Simulation summary

decomposition of adsorbed SiF(CH3)3 to adsorbed SiF(CH3)2 and adsorbed CH3 on the Ru(0001) surface | optB88-vdW//rev-vdW-DF2 (remark: not checked against measurements) | reaction energy (each species adsorbed separately) -0.58 eV
dissociation of adsorbed CH2NH2 into adsorbed CH2 and adsorbed NH2 on the Ru/Si-terminated (110) surface of CsCl-type RuSi | optB88-vdW//rev-vdW-DF2 (remark: not checked against measurements) | reaction energy (each species adsorbed separately) 0.30 eV
the reaction SiClCH2CHCH2* → SiCH2CHCH2* + Cl* on Si-terminated IrSi(011) (axes b < a < c) | optB88-vdW//rev-vdW-DF2 (remark: not checked against measurements) | reaction energy (each species adsorbed separately) -0.12 eV
*AlH(CH3)I → *AlH(CH3) + *I on Al3Ti(110) (Al-terminated) | optB88-vdW//rev-vdW-DF2 (remark: this method puts whole depositions too far uphill) | reaction energy (each species adsorbed separately) 0.08 eV
reaction MoH(Cp)* → MoH* + (Cp)* on Si-terminated hexagonal MoSi2(10-11) | rev-vdW-DF2 (remark: this method puts whole depositions too far uphill) | reaction energy (each species adsorbed separately) 2.40 eV
CH2 dissociation to CH + H on Ir(111) with 7.8 preadsorbed CH per nm², in-plane cell area 1.03 nm² | r2SCAN+rVV10//rev-vdW-DF2 (remark: not checked against measurements) | reaction energy (each species adsorbed separately) -0.33 eV
amorphous SiO2 with a methylated surface, used as a model of SiOCH, having 2.8 Si-CH3 and 1.4 OH per square nanometer, reaction O-H* + AlEt3 → O-AlEt2* + C2H6 (AlEt3 = triethylaluminium), A = 1.45 nm² per cell | r2SCAN+rVV10 (remark: not checked against measurements; one patch of a glass that a learned potential made; the slab may have a lower form) | reaction energy (from the separated reactants to the adsorbed products) -2.61 eV | reaction energy (from the separated reactants to the separated products) -2.14 eV | reaction energy (from the separated reactants to the separated products, with the surface annealed) -2.35 eV | desorption energy of the gaseous product 0.47 eV
Al(CH2CHCH2)(C2H5)2(a) → Al(CH2CHCH2)(C2H5)(a) + C2H5(a), NiAl(110), Al/Ni termination | optB88-vdW//rev-vdW-DF2 (remark: this method puts whole depositions too far uphill) | reaction energy (each species adsorbed separately) 0.03 eV
clean Mo(110) surface, reaction MoCl5 → MoCl5* (between the inhibitors) at a full inhibitor layer of butylamine (bound by BuNH2 → C4H10N* + ½ H2; 5.9 per nm²), less one molecule per cell,, A = 1.54 nm² per cell | rev-vdW-DF2//r2SCAN+rVV10 (remark: not checked against measurements) | reaction energy (from the separated reactants to the adsorbed products) -4.76 eV
the reaction SiCl2I2* → SiCl2I* + I* on Si-terminated TaSi2(10-12) | r2SCAN+rVV10//rev-vdW-DF2 (remark: not checked against measurements; the surface itself rearranges) | reaction energy (each species adsorbed separately) -1.66 eV
CH3CNHCH3* → CH3CNHCH2* + H* step on the Ni-terminated δ-Ni2Si(100) slab (axes b < a < c) | RPBE//rev-vdW-DF2 (remark: not checked against measurements) | reaction energy (each species adsorbed separately) 0.30 eV
clean Cu(111) surface, reaction CH3S* + H2 → MeSH + H* at a full inhibitor layer of methanethiol (bound by MeSH → CH3S* + ½ H2; 6.1 per nm²), A = 1.48 nm² per cell | rev-vdW-DF2//r2SCAN+rVV10 (remark: r2SCAN+rVV10 missed its lab check on layers' densities and losses) | reaction energy (from the separated reactants to the adsorbed products) 0.49 eV | reaction energy (from the separated reactants to the separated products) 1.05 eV | reaction energy (from the separated reactants to the separated products, with the surface annealed) 0.82 eV | desorption energy of the gaseous product 0.55 eV
amorphous Si3N4 with 4.3 NH2 and 4.3 NH per nm², reaction N-H* + LaCp3 → N-La(C5H5)2* + CpH (LaCp3 = tris(cyclopentadienyl)lanthanum), 1.16 nm² cell | optB88-vdW//r2SCAN+rVV10 (remark: not checked against measurements; its edge-sharing tetrahedra may be unusually reactive; one patch of a glass that a learned potential made; the slab has a lower form) | reaction energy (from the separated reactants to the adsorbed products) -1.11 eV | reaction energy (from the separated reactants to the separated products) -0.46 eV | desorption energy of the gaseous product 0.65 eV
vitreous MgAl2O4, reaction Al-O + H2O → Al-OH + H-O of one molecule with one Al-O bond, minimum encountered when sampling such bonds | r2SCAN+rVV10 (remark: this method missed its lab check on reaction energies; a learned potential made the glass; the search is unsure in glasses with a metal; the attacked bond doesn't fully break; includes a lasting rearrangement of the glass) | reaction energy (from the free gas and the empty glass, negative if favourable) -1.25 eV
H-terminated Ge(100)-(2×1), one H per surface dimer atom, reaction SiH4 → SiH3* + H*, A = 1.28 nm² per cell | optB88-vdW//r2SCAN+rVV10 (remark: not checked against measurements) | reaction energy (from the separated reactants to the adsorbed products) -0.16 eV
bare TiN(100) slab, reaction [C4H9S]* + Ru(dmbd)(CO)3 → [C4H9S]Ru(dmbd)(CO)2* + CO (Ru(dmbd)(CO)3 = tricarbonyl(2,3-dimethylbutadiene)ruthenium) at a full inhibitor layer of butanethiol (bound by BuSH → C4H9S* + ½ H2; 5.6 per nm²), less one molecule per cell,, A = 1.78 nm² per cell | optB88-vdW//r2SCAN+rVV10 (remark: not checked against measurements; a spectator ligand has slipped on or left its metal; the reference layer relaxed to a lower form) | reaction energy (from the separated reactants to the adsorbed products) 1.79 eV
SiFI2* dissociation to SiI2* + F* on Si-terminated RhSi(011), a MnP-type structure indexed with b < a < c | r2SCAN+rVV10//rev-vdW-DF2 (remark: not checked against measurements) | reaction energy (each species adsorbed separately) -0.53 eV
reaction Ti(CH3NCH2)* → Ti* + CH3NCH2* on Si-terminated C54-TiSi2(111) | r2SCAN+rVV10//rev-vdW-DF2 (remark: this method puts whole depositions too far uphill) | reaction energy (each species adsorbed separately) -0.03 eV
clean Si(001)-2×1, with its top layer of As, reaction P (adatom) + As (top layer) → P (top layer) + As (adatom) (an adatom's exchange into the top layer), 2.36 nm² cell | HSE06-D3(BJ)//r2SCAN+rVV10 (remark: not checked against measurements) | reaction energy 0.82 eV | reaction energy (to the product, at the best site found) -0.23 eV
W(110) with a terrace Cl coverage of 5.3 nm⁻², etch step *WO2 + *Cl → WO2Cl(g) (the W is an adatom, and takes Cl from the terrace), surface area of 1.13 nm² per cell | r2SCAN+rVV10 (remark: not checked against measurements) | reaction energy (to the adsorbed products, before desorption) 0.06 eV | reaction energy (to the adsorbed product in its lowest form found) -0.23 eV
disordered RuO2 on Ru(0001) with an OH density of 3.8 nm⁻² (ruthenium native-oxide model), reaction O-H* + MoF6 → O-MoF5* + HF, A = 1.57 nm² per cell | optB88-vdW//r2SCAN+rVV10 (remark: not checked against measurements; a structure isn't fully relaxed; its electronic state is in doubt; one patch of a glass that a learned potential made; the reference surface relaxed to a lower form) | reaction energy (from the separated reactants to the adsorbed products) -1.33 eV | reaction energy (from the separated reactants to the separated products) -0.67 eV
HN(CH3)2* dissociation to N(CH3)2* + H* on the CoSi(100) surface exposing both Co and Si | optB88-vdW//rev-vdW-DF2 (remark: not checked against measurements) | reaction energy (each species adsorbed separately) 0.13 eV
Si(100)-(2×1), with one F on each dimer atom, etch step (*Si)SiF3 + HCl(g) → *SiH + SiClF3(g) (HCl breaking the last Si-Si back bond; once the site has reacted with 2 F2), 1.18 nm² cell | HSE06-D3(BJ)//r2SCAN+rVV10 (remark: not checked against measurements; may include the relief of strain in an etched pit) | reaction energy (from the separated reactants to the separated products) -0.93 eV | reaction energy (from the separated reactants to the adsorbed products, before desorption) -1.34 eV | desorption energy of the gaseous product 0.41 eV
reaction Ni(dmap)2* → Ni(dmap)* + dmap* on Si-terminated NiSi2(111), dmap: 1-dimethylamino-2-propoxide | RPBE//rev-vdW-DF2 (remark: this method puts whole depositions too far uphill) | reaction energy (each species adsorbed separately) -3.08 eV
the reaction CCCC* → CCC* + C* on Al-terminated RuAl(100) | optB88-vdW//rev-vdW-DF2 (remark: not checked against measurements) | reaction energy (each species adsorbed separately) 1.01 eV
Hf(NH2)Cl3(a) → HfCl3(a) + NH2(a), HfN(100), Hf/N termination | r2SCAN+rVV10//rev-vdW-DF2 (remark: this method puts whole depositions too far uphill; the program warned about an electronic state) | reaction energy (each species adsorbed separately) 1.31 eV
AlF2_ad → AlF_ad + F_ad on Al-terminated γ-TiAl (110) | RPBE//rev-vdW-DF2 (remark: this method puts whole depositions too far uphill) | reaction energy (each species adsorbed separately) 0.46 eV
the reaction Sc(Me-amd)3* → Sc(CH3NC(CH3)NCH2)(Me-amd)2* + H* on Al/Sc-terminated Al3Sc(111), Me-amd: N,N'-dimethylacetamidinate | rev-vdW-DF2 (remark: this method puts whole depositions too far uphill) | reaction energy (each species adsorbed separately) -0.12 eV
dissociation of adsorbed CH3CH2CH2C into adsorbed CH3CH2CHC and H on Rh(111) | RPBE//rev-vdW-DF2 (remark: not checked against measurements) | reaction energy (each species adsorbed separately) 0.22 eV
the reaction Ta(CH3)Cl* → Ta(CH3)* + Cl* on N-terminated ε-TaN(10-11) | optB88-vdW//rev-vdW-DF2 (remark: this method puts whole depositions too far uphill) | reaction energy (each species adsorbed separately) 0.09 eV
*CH3C → *CH2C + *H on Al3Ta(110) (Al-terminated) | RPBE//rev-vdW-DF2 (remark: not checked against measurements) | reaction energy (each species adsorbed separately) 0.65 eV
reaction Pt(acac)* → Pt* + acac* on Si-terminated PtSi(011) (axes b < a < c), acac: acetylacetonate | RPBE//rev-vdW-DF2 (remark: this method puts whole depositions too far uphill) | reaction energy (each species adsorbed separately) 0.25 eV